Formula	Symmetry	Case	Method	Remark	Result
cubic Y2O3	-	substitutional copper impurity at the yttrium site (Cu_{Y}), Y site with O coordination number 6 and average bond distance 2.28 Å, supercell moment 1 μB for charge +1, 2 μB for charge 0, metastable atomic arrangement for charge 0	DFT-HSE06	such values missed their lab check	luminescence band width at 0 K for capture of an electron by the defect with charge +1 0.59 eV
vacuum-separated HfO2 (112) slab containing 8 cation planes and constructed from the tetragonal structure (space group P42/nmc)	-	indices referred to a 3.6 × 3.6 × 5.2 Å cell, 1 × (2 N substituting for 3 O) per 36 Å² surface cell on each side	HSE06 on r2SCAN+rVV10 geometries	not checked against measurements; it may have no barrier to the lower form; only metastable	specific surface energy (mean of both faces, relative to the crystal and free NH3 and H2O at 0 K) 3.34 J m-2; magnitude of the vacuum-level offset between the two faces 0.01 eV
(001)-(2×1) surface of Si, clean away from the reaction site	-	reaction GeCl3* → GeCl2* + Cl* (decomposition of an adsorbed fragment; the group's Cl moves to a surface Si atom that is two bonds from its site, and its Ge atom bonds to a surface Si atom that is two bonds from its site) at the two atoms of one dimer (Si-GeCl3 and Si-Cl), slab model with a 2.36 nm² lateral cell	RPBE//r2SCAN+rVV10	not checked against measurements; the surface rearranged as it relaxed	reaction energy for forming the product at the most favorable site found -1.06 eV
Ga(CH3CH)(C2H5)2 + HBr abstraction channel of the gas-phase Br + Ga(C2H5)3 reaction	-	-	ωB97X-D3(BJ)	-	entropy change of the reaction at 298 K and 1 bar 34.3 J/(mol K); reaction zero-point energy change ΔE_ZPE -17.4 kJ mol⁻¹
Cl interstitial in an amorphous Ga-Zn mixed oxide (Ga:Zn = 1:1 by moles of metal)	-	charge -1, as a chloride ion, with Cl bonded to Zn at 2.27 Å, Zn at 2.59 Å, Zn at 2.73 Å	DFT-r2SCAN	a learned potential made the glass	highest local vibrational mode frequency of the defect (harmonic, frozen host) 275 1/cm; net Bader charge of that chlorine atom -0.67 e
a-Si3N4 terminated by F (4.3 nm⁻²) and NH (4.3 nm⁻²)	-	surface N atom (bonded to H and 2 Si, and to Al of the adsorbate; 0.8 Å below the adsorbate-free surface's top heavy atom) beside intact adsorbed AlCl3, coverage = 0.86/nm2	r2SCAN+rVV10	one small patch, and a learned potential made the glass; the surface is metastable, as it has a lower form	N–H bond length 1.03 Å; shortest N-Si bond distance 1.80 Å; maximum bond distance r_max(N–Si) 1.83 Å; r(N_surf–Al_ads) 1.95 Å
N2 O1 Si2	Cmc2_1, no. 36	carbon–carbon defect pair (C_{N}–C_{N}), charge state 0, total spin 1, approximate point group C1	DD-PBE0 on HSE06 geometries	-	total spin population on the C atoms 1.65 electrons; total spin population on the N atoms 0.12 electrons; total spin population on the O atoms 0.12 electrons; total spin population on the Si atoms 0.12 electrons
N(CH3)4⁺-assisted Si–Ge cleavage by aqueous OH⁻ in the SiH(GeH3)(OH)-GeH3 model of SiGe	-	with 3 extra water molecules treated explicitly, 1 mol L⁻¹ preassembled etchant, via an associative pathway	ωB97M-V/C-PCM//B3LYP-D4	this method missed its lab check; ωB97M-V's barriers for Ge and SiGe are far above those from measured etch rates	ΔG‡ at 25 °C (maximum rise in G from the reactants or any prior minimum) 47.7 kJ mol⁻¹; log10 of the Eyring rate constant per bond (s⁻¹) at 25 °C and 1 M preassociated etchant 4.4
*HCOOH → *COOH + *H on Ru(0001) predosed with oxygen to 5.9 atoms nm⁻²	-	slab area 1.02 × 10⁻¹⁴ cm² per cell	harmonic transition-state theory on rev-vdW-DF2	this method missed its lab check on clean surfaces' barriers; the barrier may be too high, as the path starts above the reactants' lowest state	decadic logarithm of the forward rate coefficient in s⁻¹ at 200 °C 4.7; decadic logarithm of the forward rate coefficient in s⁻¹ at 300 °C 6.0; decadic logarithm of the forward rate coefficient in s⁻¹ at 400 °C 7.0; 300 °C reverse rate constant per site at unit coverages, log10(k/s⁻¹) 5.4
InAlP2 (P-4m2) with C on 3.12% of the In sites (3.4×10²⁰ cm⁻³)	-	ordered alloy, periodic array of neutral dopants, at the undoped r2SCAN lattice, site symmetry m, no spin-orbit coupling	DFT-r2SCAN	not checked against measurements; another form is close in energy, and other methods may prefer it	doping-induced shift of the lowest level of the split conduction band edge (minority spin) 0.012 eV; spectral weight of the lowest minority-spin CBM-derived level 53 %; doping-induced conduction-band-edge shift ΔEc for the second-lowest split component (minority spin) 0.124 eV; spectral weight of the next-to-lowest minority-spin level formed by the splitting of the bottom of the conduction band 26 %
fluorinated α-Al2O3(0001) with 10.2 F/nm²	-	ligand transfer F* + BBr3 → Br* + BFBr2, which hands Br to a top Al atom (originally bonded to 2 O and 2 F), periodic surface cell, 1.37 nm² in area	RPBE//r2SCAN+rVV10	r2SCAN+rVV10 missed its lab check on barriers; no saddle was found; the starting site has a lower form	effective activation energy Ea,eff (largest uphill climb from any state to a later one, desorption included) 0.60 eV
β-Ga2O3	C2/m	Br on O's site, charge +2, spin 1/2, on the O site with 3 Ga at a mean 1.91 Å, about C1 symmetry, nucleus: Ga with 5 O at 1.90 to 2.07 Å and 1 Br at 2.49 Å, 3.83 Å from the atom with the most spin	DFT-HSE06	this charge is never the stable one; the isotropic part lacks core polarization	⁶⁹Ga isotropic hyperfine coupling -9.22 MHz; ⁶⁹Ga anisotropic hyperfine parameter b (A∥ = a + 2b) 0.27 MHz
gas-phase ion-pair formation e⁻ + HfEt(NMe2) → HfEt⁻ + NMe2⁺ (rearranged) + e⁻	-	-	ωB97M-V//ωB97X-D3(BJ)	not checked against measurements; the spin-orbit correction may lower a closed shell slightly too much	thermodynamic threshold (T = 0 K) 9.73 eV
the gas-phase protolysis SiH2FI + HF → SiH2F2 + HI	-	-	ωB97M-V//ωB97X-D3(BJ)	-	molar reaction enthalpy ΔrH at T = 298 K -72.6 kJ mol⁻¹; Gibbs free energy of reaction at 100 °C and 1 bar -70.6 kJ mol⁻¹; Gibbs free energy of reaction at 200 °C and 1 bar -69.9 kJ mol⁻¹; Gibbs free energy of reaction at 300 °C and 1 bar -69.2 kJ mol⁻¹; Gibbs free energy of reaction at 400 °C and 1 bar -68.3 kJ mol⁻¹
monoclinic ZrO2	-	hydrogen–calcium defect pair (H_{i}–Ca_{Zr}), global-minimum configuration found for each charge state	DFT-r2SCAN	the pair may not be bound; not checked against measurements	ε(3-/1-) − Ev 3.68 eV; d(ET − EV)/dp, -1/-3 level 17 meV/GPa; rate of change with pressure of EC − ET for the (-1/-3) level -16 meV/GPa
bare Ir(111)	-	N atom (in C4H12N2Ti; bonded to 2 C and Ti) of the adsorbed product of the step Ti(NMe2)3* → Ti(NMe2)2* + NMe2* (earlier: Ti(NMe2)4 dissociates at its bond to NMe2), coverage 0.98 per nm²	r2SCAN on r2SCAN+rVV10 geometries	the product may have lower forms	ground-state QTAIM charge of N -1.26 e; Bader charge on core-ionised N, counting the hole's positive charge -1.19 e; core-hole-induced increase in the adsorbate's Bader electron count (overestimates CT) 0.79